When Ti3Rh3Ni2B (P-62m) is calculated with vdW-DF2, the cell volume per atom is 13.7 A^3/atom.
When Cs$_2$AuCl (Cmcm) is calculated with PET-OMat-S+D3(BJ) (machine-learned potential), the cell volume per atom is 41.2 A^3/atom.
We ran optB86b-vdW on ordered HfTa$_{0.5}$Nb$_{0.5}$C$_2$ (P2/m) and found that its cell volume per atom is 11.8 A^3/atom.
We ran DFT (PBEsol) on Ag$_4$InSn$_3$Sb$_4$ (Pm) and found that its cell volume per atom is 23.1 A^3/atom.